DFT results

At the r2SCAN ΔSCF level, a metal with a share of the trapped electrons at interstitial H (charge -1; with two electrons trapped on metals) in low-density a-InGaZnO$_4$ model with ρ = 5.24 g·cm⁻³ (remark: not checked against measurements; a learned potential made the glass; without the cell's charged background, about 0.2 eV higher per unit of positive charge; most sites include a lasting rearrangement of the glass; most sites are probably less stable than at charge +1) shows a Ga 2p XPS binding-energy shift from the element's average in the defect-free film (mean over 10 Ga-occupied sites) of -0.35 eV, a lowest Ga 2p binding energy shift among 10 Ga sites with respect to the Ga average in the defect-free film of -0.73 eV and a Ga 2p core-level binding energy shift relative to the Ga average in the defect-free film (maximum over 10 sites where the atom is Ga) of -0.13 eV.